Computed values

MgCu2SiS2Se2(110) surface (Fmm2), 8.3 Å slab
functional: HSE06
γ_surf: 0.70 J/m2

intermetallic PdAuSnBi(11-20) surface (P3m1), 4.3 Å slab
functional: SCAN+rVV10
remark: doubtful: it includes the strain energy of another functional's geometry
γ_surf: 0.75 J/m2